With one-shot HSE06 on r²SCAN+rVV10 orbitals and geometries, we obtain for an isolated slab with 6 metal-atom layers built from bulk P42/nmc Hf₀.₅Zr₀.₅O₂ in the (110) orientation (orientation referred to a 3.6 × 3.6 × 5.2 Å cell, alternate Hf and Zr planes, 1 replacements of 3 O by 2 N on each surface per 26 Å² cell) (remark: this method missed its lab check; it may have no barrier to the lower form; only metastable; the k-mesh can miss a band edge) an IE from the bulk valence band edge (higher-E_vac face) of 9.10 eV and an ionization energy from the bulk VBM at the surface with the lower vacuum level of 7.46 eV.
With r²SCAN+rVV10, we obtain for a freestanding AlN thin film with (10-10) orientation and 6 cation layers derived from the wurtzite structure (P63mc) (3×2 cell with bare faces: 1 Y substituted for Al, 92 Å² cell, dopant layer = outermost cation layer) (remark: not checked against measurements; the k-mesh can miss a band edge) an ionisation potential of the dopant-side surface of 4.89 eV, an E_vac − E_VBM at the far surface of 5.76 eV, an E_vac − E_CBM at the surface near the dopants of 2.02 eV, an electron affinity of the far surface of 2.89 eV and a calculated Eg (counting any surface states) of 2.87 eV.
With one-shot HSE06 on r²SCAN+rVV10 orbitals and geometries, we obtain for a slab model of the monoclinic HfO₂ (-101) surface (P21/c, free-standing, 8 cation layers) (H₂O coverage of 4 per 35 Å² on each side) (remark: this method missed its lab check; some molecules are loosely bound and turn easily; sensitive to the arrangement of H; the k-mesh can miss a band edge) an ionisation energy I from bulk Ev (mean of top and bottom faces) of 7.68 eV.
Calculations on a free-standing ZrO₂ slab (parent phase: polar orthorhombic Pca21, orientation: (101), cation layers: 6) (c as the polar axis, uptake of 3 H₂O per surface plus transfer of 1 H⁺ from the positive to the negative surface, cell area 37 Å²) with HSE06 on r²SCAN+rVV10 geometries (remark: not checked against measurements; sensitive to the arrangement of H; the k-mesh can miss a band edge) yield an ionization energy at the positive polar face of 6.26 eV, an electron affinity E_vac − EC on the side with positive bound polarization charge of 0.95 eV and an EA (negative polar face) of 1.22 eV.
With r²SCAN+rVV10, we obtain for a free-standing (110) film of 6 cation layers cut from rutile (P42/mnm) TiO2 (2×1 cell, bare, doped with 1 Y for Ti and 1 interstitial H per 38 Å² cell, dopants in the middle layers) (remark: not checked against measurements; the k-mesh can miss a band edge) an IP (surface with the higher vacuum level) of 7.72 eV, a surface ionization potential on the side where the vacuum level lies lower of 7.28 eV, an E_vac − E_CBM at the surface with the higher vacuum level of 5.61 eV, an EA (lower-vacuum-level face) of 5.17 eV and a calculated Eg (counting any surface states) of 2.12 eV.
Calculations on the 10-cation-layer free-standing (110) slab of NaCl-type ZnO (Fm-3m) (2×2 slab model with a 51 Å² cross section, 3 H₂O added to each of its two faces) with one-shot HSE06 on r²SCAN+rVV10 orbitals and geometries (remark: this method missed its lab check; sensitive to the arrangement of H; the k-mesh can miss a band edge) yield an ionisation energy I from bulk Ev (mean of top and bottom faces) of 5.53 eV.
With one-shot HSE06 on r²SCAN+rVV10 orbitals and geometries, we obtain for a free-standing (01-11) film of 6 cation layers cut from hexagonal (P-3m1) La2O3 (indexed on a 3.9 × 3.9 × 6.1 Å cell, 2×1 cell, with 8 H2O taken up on each face per 55 Å² cell) (remark: not checked against measurements; some molecules are loosely bound and turn easily; sensitive to the arrangement of H; the k-mesh can miss a band edge) an ionisation energy (mean of both faces) of 5.92 eV, a mean electron affinity of the two faces of 0.89 eV and a calculated Eg (counting any surface states) of 5.03 eV.
With one-shot HSE06 on r²SCAN+rVV10 orbitals and geometries, we obtain for a slab model of the monoclinic Hf₀.₅Zr₀.₅O₂ (-111) surface (P21/c, free-standing, 6 cation layers) (Hf/Zr alternate-plane ordering, clean, 2 Lu-for-Hf substitution and 1 V_O per 44 Å² surface unit cell, dopants in the surface cation plane) (remark: not checked against measurements; the k-mesh can miss a band edge; 4f levels left out) an ionisation potential of the dopant-side surface of 6.70 eV, an E_vac − E_VBM at the far surface of 7.59 eV, an E_vac − E_CBM at the surface near the dopants of 1.59 eV, an electron affinity of the far surface of 2.48 eV and a calculated Eg (counting any surface states) of 5.11 eV.
With r²SCAN+rVV10, we obtain for a free-standing TiO₂(110) thin film (rutile, P42/mnm, 6 cation layers) (2×1 cell, bare, 1 Ce_Ti per 38 Å² cell, dopants in the second cation layer) (remark: not checked against measurements; the k-mesh can miss a band edge) an ionisation potential of the dopant-side surface of 7.99 eV, an E_vac − E_VBM at the far surface of 7.61 eV, an E_vac − E_CBM at the surface near the dopants of 5.84 eV, an electron affinity of the far surface of 5.45 eV and a calculated Eg (counting any surface states) of 2.15 eV.
With r²SCAN+rVV10, we obtain for a free-standing (001) film of 6 cation layers cut from polar orthorhombic (Pca21) ZrO2 (polar axis c, 1×2 cell, with 2 × (OH⁻ added on the positive face and H⁺ added on the negative face), doped with 1 Ba for Zr and 1 O vacancy per 53 Å² cell, dopants in the outermost cation layer at the polarization's negative face) (remark: not checked against measurements; includes a lasting rearrangement of the host; sensitive to the arrangement of H; the k-mesh can miss a band edge) an ionization energy at the positive polar face of 6.69 eV, an ionization energy of the negative polar surface of 6.35 eV, an electron affinity E_vac − EC on the side with positive bound polarization charge of 2.66 eV, an EA (negative polar face) of 2.32 eV and a calculated Eg (counting any surface states) of 4.03 eV.
Calculations on the 4-cation-layer unsupported (101) slab of anatase TiO₂ (space group I41/amd) (2×1 slab, both faces treated alike, 1 × (2 N substituting 3 O) per face, per 39 Å² cell) with HSE06 on r²SCAN+rVV10 geometries (remark: this method missed its lab check; the k-mesh can miss a band edge) yield an ionisation energy I from bulk Ev (mean of top and bottom faces) of 7.45 eV.
With one-shot HSE06 on r²SCAN+rVV10 orbitals and geometries, we obtain for a slab model of the monoclinic ZrO₂ (-111) surface (P21/c, free-standing, 6 cation layers) (bare slab, 2 Nd_Zr + 1 V_O per 44 Å² cell, Nd in the 2nd cation layer) (remark: not checked against measurements; includes a move of the O vacancy to the surface; the k-mesh can miss a band edge; 4f levels left out) an ionisation potential of the dopant-side surface of 7.42 eV, an E_vac − E_VBM at the far surface of 7.58 eV, an E_vac − E_CBM at the surface near the dopants of 2.22 eV, an electron affinity of the far surface of 2.38 eV and a calculated Eg (counting any surface states) of 5.20 eV.
With r²SCAN+rVV10, we obtain for a freestanding GaN thin film with (0001) orientation and 6 cation layers derived from the wurtzite structure (P63mc) (2×2 supercell, 3 OH⁻ adsorbed on the positive surface and as many H⁺ on the negative surface per 35 Å² cell) (remark: the same calculation in HSE06 missed its lab check; sensitive to the arrangement of H; the k-mesh can miss a band edge) an E_vac − E_VBM(bulk) at the positive polar surface of 5.13 eV.